DFT results

Crystal, Symmetry, System, Method, Result, measured
Ag2HgI2S, #36, -, r²SCAN+rVV10, ρ_calc 6.34 g cm⁻³; energy relative to competing phases 5 meV per atom; cohesive energy Ec 2.44 eV atom⁻¹, Ag2HgI2S (orthorhombic): density = 6.35 g/cm³ (X-ray density)
Cs3InGa2S6, C2/c, -, r²SCAN+rVV10, magnetization M 0.00 Bohr magnetons per atom, -
CsSnCl3, R-3c, -, r²SCAN+rVV10, ΔEf -1.70 eV atom⁻¹, -
BaMg2PbSn, #129, -, "phonons alone in PBEsol, at 300 K, with spin-orbit coupling", electron-phonon resistivity at 300 K (SOC included) 32.49 μΩ-cm; electron mean free path λ at 300 K (with SOC) 11.1 nm, -
4H-Br2Cd, -, -, DD-r²SCANH with spin-orbit coupling, DD-r2SCANH minimum direct gap minus fundamental gap 0.00 eV, -
Ag4As2Ba, #65, ISPIN = 1, DFT-r2SCAN, average volume per atom 21.8 Å^3/atom, -
Ta6TiW, #166, -, r²SCAN+rVV10, ΔEf 0.02 eV atom⁻¹, -
CNSc2, #166, -, DFT-r2SCAN, ΔEf -1.19 eV atom⁻¹, -
AgAu3O6, #88, -, r²SCAN+rVV10, magnetization M 0.00 Bohr magnetons per atom, -
AsO2S4Sb3, #1, -, DD-r²SCANH with spin-orbit coupling, theoretical Eg 1.97 eV, -
ILu2Ni2, #194, -, r²SCAN+rVV10, "free-carrier plasma frequency along the direction where it is highest 2.68 eV; plasma frequency anisotropy (ωp,max − ωp,min) 1.66 eV", -
Sn3AsBr3, R3m, -, r²SCAN+rVV10, average volume per atom 31.8 Å^3/atom, -
YSbBr6, R3, -, HSE06 with spin-orbit coupling, "ΔEg (smallest vertical gap minus band gap, HSE06 with SOC) 0.05 eV; Eg(HSE06) − Eg(HSE06+SOC) 0.30 eV", -
BCsF4, #125, -, DFT-r2SCAN, electronic part of the relative permittivity (εel) 1.89; wavenumber of the softest optical phonon -39 cm⁻¹; highest optical phonon frequency for q → 0 including the nonanalytic term 1121 cm⁻¹, -
As4Na7Ta, #31, -, r²SCAN+rVV10, magnetization M 0.00 Bohr magnetons per atom, -
GePtZr, #62, -, DFT-r2SCAN, plasmonic quality factor −ε1/ε2 at 633 nm 0.00; R(633 nm) 54 %; visible light transmittance of a film 10 nm thick 22 %; polarization-dependent reflectance difference (633 nm) 3 points; average interband ε2 from 800 to 2500 nm 26.5; mean absorption cross section per unit volume of a small sphere in water at wavelengths from 700 to 1350 nm 3.1 μm² per μm³, -
Hf7O10F8, Pc, -, DFT-HSE06, ΔEf -3.73 eV atom⁻¹, -
I5KO13, #1, -, r²SCAN+rVV10, average volume per atom 15.9 Å^3/atom, -
O2Ru, #136, -, DFT-PBEsol, logarithmic average phonon frequency ω_log 37.5 meV; clean-limit London penetration depth 75 nm; ξ_clean 9 nm; superconducting gap anisotropy on the Fermi surface 83 %; λep⟨(ħω)²⟩ 2009 meV², -
Rb3LuF6, C2/c, -, "r²SCAN, of the electrons alone, at long wavelengths", refr. index 1.438; refractive index anisotropy (Δn) 0.008, -
AsGeS, #12, -, r²SCAN+D4, ρ_calc 4.10 g cm⁻³; energy relative to competing phases 59 meV per atom, -
Li17Nb3Rh2Te8, #129, -, DFT-PBEsol, magnetization M 0.00 Bohr magnetons per atom, -
BaCl6Pt, #166, -, the Wannier-Mott model (on r²SCAN's masses and permittivity), Wannier exciton Bohr radius aX 5.7 angstrom; excitonic binding energy EB from the Mott–Wannier model 0.290 eV, -
Ag2I4Pb, #97, -, DFT-r2SCAN, ρ_calc 6.32 g cm⁻³; energy relative to competing phases 92 meV per atom; cohesive energy Ec 2.36 eV atom⁻¹, -
Ga2Rh2Sr, #139, -, DFT-PBE, magnetization M 0.00 Bohr magnetons per atom, -
F2MoO2, #146, -, DD-r²SCANH with spin-orbit coupling, DD-r2SCANH minimum direct gap minus fundamental gap 0.06 eV, -
CaScPd2, P4/mmm, -, DFT-r2SCAN, ρ_calc 6.27 g cm⁻³; energy relative to competing phases -7 meV per atom; cohesive energy Ec 4.39 eV atom⁻¹; N(EF) 0.53 per eV per atom, -
BeMgSi, #187, -, DFT-PBEsol, ΔEf 0.02 eV atom⁻¹, -
BBeZr, #194, -, r²SCAN with the coupling to phonons, r2SCAN Sommerfeld coefficient 3.72 mJ/(mol K²), -
Cl2PZr2, #166, -, r²SCAN+rVV10, degree of current spin polarization (negative when minority-spin dominated) 0.0 %; root-mean-square band velocity at EF 2.29 10⁵ m/s; minimum directional plasma frequency 0.17 eV; resistivity × mean free path (ρλ) 37.7 10⁻¹⁶ Ω m²; product of bulk resistivity and mean free path along the most favourable axis 25.2 10⁻¹⁶ Ω m²; free-carrier plasma frequency along the direction where it is highest 2.13 eV, -
RbLaO2, R-3m, -, DFT-r2SCAN, maximum phonon frequency ω_max at the Gamma point (no NAC) 418 cm⁻¹; Raman shift of the strongest line from 120 to 400 cm⁻¹ 277 cm⁻¹; Raman scattering efficiency of the strongest peak in the 120–400 cm⁻¹ range 246.3 10⁻⁹ per cm and steradian; total Raman scattering efficiency in the 120–400 cm⁻¹ range (excluding LO modes) 246.3 10⁻⁹ per cm and steradian; area of the most intense Raman band in the 120–400 cm⁻¹ range as a percentage of the full-spectrum area 99 %, -
F5Hg3OTa, #8, -, r²SCAN+rVV10, ΔEf -2.24 eV atom⁻¹, -